Computed values

With HISS+SOC, we obtain for trigonal Ba₂BO₃Br (No. 164) a computed energy band gap of 5.6 eV.
With OFR2, we obtain for orthorhombic Zr₄CN (No. 65) a volume per atom of 16 Å3/atom.
Calculations on rhombohedral ordered GeS₀.₂₅Se₀.₂₅Te₀.₅ (No. 160) (at a pressure of 6 GPa) with r²SCAN yield a volume strain εV of -12.28 %.
Calculations on rhombohedral Ag₂TeBr₆ (No. 148) with HSE06+D3 yield a unit-cell parameter a of 7.085 angstrom, a lattice parameter c of 18.86 angstrom, a ρ_calc of 4.999 g/cm^3, an avg. NN distance rNN of 2.732 angstrom and a mean bond length at the Ag site for 6-fold coordination of 2.917 angstrom.
With HSE06, we obtain for cubic TiZrMoIr (No. 216) (remark: doubtful: it includes the strain energy of another functional's geometry) an E_form of -0.6 eV/atom.
With PBEsol+D3(BJ), we obtain for Ba2O (P4/nmm) a near-Fermi-level density of states (DOS, window half-width ≈ 0.2 eV) of 0.769 states/eV per atom.
With vdW-DF3-opt2, we obtain for tetragonal BeAu₂GeO₄ (No. 82) a computed energy band gap of 0.0 eV.
Calculations on tetragonal MnPtNi₂ (No. 119) with PBEsol yield a near-Fermi-level density of states (DOS, window half-width ≈ 0.4 eV) of 1.429 states/eV per atom, a spin polarization P close to the Fermi level of 31.81 %, a maximum zone-centre vibrational frequency of the computational cell of 280.4 cm-1 and a highest spin moment of any atom of 2.917 Bohr magnetons.
With PBEsol, we obtain for trigonal Sr₃SSe₂ (No. 164) (ε_[11̄00] = -0.5%, uniaxial) a volume per atom of 29 Å3/atom.
Calculations on monoclinic GaAl₂N₂As (No. 8) with LDA yield a near-Fermi-level density of states (DOS, window half-width ≈ 0.2 eV) of 0.060 states/eV per atom.
Calculations on monoclinic OsAsSe (No. 14) with HSE06 yield a mean Os-site bond distance (CN = 6) of 2.463 angstrom.
With PBEsol, we obtain for orthorhombic ordered Cd₀.₂₅Zn₀.₇₅S₀.₅Se₀.₅ (No. 35) (remark: doubtful) an orientationally averaged electronic relative permittivity εr,∞ of 6.873 and a polarization-averaged long-wavelength refractive index of 2.622.
Calculations on NbAl (Cm) with r²SCAN yield a ρ_calc of 5.944 g/cm^3, an avg. NN distance rNN of 2.775 angstrom, a unit-cell parameter a of 9.631 angstrom, a b of 3.699 angstrom, a lattice parameter c of 5.901 angstrom and a conventional unit-cell parameter β of 107.1 °.
Calculations on tetragonal ZrPtCoZn (No. 119) with r²SCAN yield a ρ_calc of 11.06 g/cm^3, an avg. NN distance rNN of 2.715 angstrom, a unit-cell parameter a of 4.433 angstrom, a lattice parameter c of 6.273 angstrom and a mean Co-site bond distance (CN = 8) of 2.715 angstrom.
With MACE-MPA-0 (machine-learned potential), we obtain for tetragonal K₃Au₂Br (No. 123) a polycrystalline shear modulus in the Voigt-Reuss-Hill approximation of 9.87 GPa, a polycrystalline Young's modulus (Hill) of 23.91 GPa, an elastic constant C11 of 29.34 GPa, an elastic constant C12 of 6.29 GPa, an elastic constant C13 of 6.37 GPa and an elastic constant C33 of 27.23 GPa.
Calculations on monoclinic CuGe₂Sb₃ (No. 8) with PBEsol yield a near-Fermi-level density of states (DOS, window half-width ≈ 0.4 eV) of 0.204 states/eV per atom and a maximum zone-centre vibrational frequency of the computational cell of 230.4 cm-1.
Calculations on W2GaC (P63/mmc) (at 1.5 GPa) with HSE06 yield a lowest zone-centre optic mode frequency (negative when imaginary) of 60.98 cm-1.
With BEEF-vdW, we obtain for tetragonal YSc₅Al₄ (No. 123) an E_form of -0.4 eV/atom.
With PBEsol, we obtain for orthorhombic ordered LaRuSi₀.₅Ge₀.₅ (No. 74) a bulk modulus K of 79 GPa.
With MACE-MPA-0 (machine-learned potential), we obtain for Mo2Ru4AgAl (R-3m) an E_form of 0.0 eV/atom.
Calculations on tetragonal Pb₂MgSnTe₄ (No. 99) with r²SCAN (remark: doubtful) yield a CBM effective mass of 0.31 mₑ.
With r2SCAN+D3(BJ)-ATM, we obtain for cubic ZnTa₂N₄ (No. 227) a volume per atom of 12 Å3/atom.
With PET-MAD-S 1.6 (machine-learned potential), we obtain for monoclinic InAlBSb₃ (No. 8) a polycrystalline shear modulus in the Voigt-Reuss-Hill approximation of 33.50 GPa, a polycrystalline Young's modulus (Hill) of 84.38 GPa, a Voigt-Reuss-Hill Poisson ratio ν_VRH of 0.260, an empirical Vickers hardness estimate of 5.058 GPa, a longitudinal wave speed cL in a polycrystal of 4.380 km/s and a transverse sound velocity vt of the polycrystalline aggregate of 2.496 km/s.
Calculations on tetragonal CdSiSb₂ (No. 122) with PBEsol yield a lowest zone-centre optic mode frequency (negative when imaginary) of 34.27 cm-1, an average lattice thermal conductivity at room temperature of 5.456 W m-1 K-1, a lattice thermal conductivity κ⊥ (normal to c) at room temperature of 5.699 W m-1 K-1, a c-axis lattice thermal conductivity at room temperature of 4.970 W m-1 K-1 and a κl,avg (300 K, no isotope scattering) of 5.537 W m-1 K-1.
With PBEsol, we obtain for orthorhombic La₂YC₃O₉F₃ (No. 38) a volume per atom of 12 Å3/atom.
Calculations on tetragonal PdNi₂Sn (No. 123) with HSE06 yield a mean Fermi velocity ⟨vF⟩ of 2.397 10⁵ m/s, a polycrystalline shear modulus in the Voigt-Reuss-Hill approximation of 73.06 GPa, a polycrystalline Young's modulus (Hill) of 192.2 GPa, an elastic constant C11 of 252.6 GPa, an elastic constant C12 of 137.3 GPa and an elastic constant C13 of 136.7 GPa.
With PBEsol, we obtain for rhombohedral TiFeCo₃Au (No. 160) (remark: doubtful) a TiCo₄Au–TiFe₄Au mixing energy (F4̄3m endmembers as reference) of -22.54 meV per atom, a Voigt-Reuss-Hill Poisson ratio ν_VRH of 0.294, a longitudinal wave speed cL in a polycrystal of 5.430 km/s, a transverse sound velocity vt of the polycrystalline aggregate of 2.935 km/s and an elastic Debye temperature θD of 422.8 K.
Calculations on MnZn3Se4 (P-42m) with PBEsol yield a net spin moment of 0.0 μB per atom.
Calculations on trigonal Sc₃N₂ (No. 164) with HSEsol+SOC yield a volume per atom of 14 Å3/atom.
With HSE06, we obtain for CdHe2SnF6 (Fm-3m) (remark: without LO-TO splitting) a highest-frequency Γ mode without LO–TO splitting of 633 cm-1.
Calculations on orthorhombic In₂AlAs₂Bi (No. 44) with PET-OMat-S (machine-learned potential) yield a polycrystalline shear modulus in the Voigt-Reuss-Hill approximation of 21.32 GPa, a polycrystalline Young's modulus (Hill) of 55.17 GPa, a Voigt-Reuss-Hill Poisson ratio ν_VRH of 0.294, a longitudinal wave speed cL in a polycrystal of 3.632 km/s, a transverse sound velocity vt of the polycrystalline aggregate of 1.962 km/s and an elastic Debye temperature θD of 208.1 K.
With HISS, we obtain for orthorhombic Lu₂MnCo₂ (No. 71) (lattice parameters set to Y₂MnCo₂ values) (remark: doubtful: it relaxed to a cell whose proportions differ from the given one's by over 8%) a near-Fermi-level density of states (DOS, window half-width ≈ 0.2 eV) of 0.435 states/eV per atom, a spin polarization P close to the Fermi level of 2.68 % and a highest spin moment of any atom of 4.404 Bohr magnetons.